cubic Pt3O4 (space group Pm-3n) by r²SCAN → E_form -0.57 eV per atom [lab value: Pt3O4 (cubic): formation enthalpy = -163 kJ/mol]